First-principles data

- cubic InP (space group F4̄3m), antisite P on the In sublattice adjacent to C replacing P, q = -1, C3v: r²SCAN d(P–C) at the defect (64-atom host supercell, 1 k-point) 1.730 Å, total spin magnetic moment 0 μB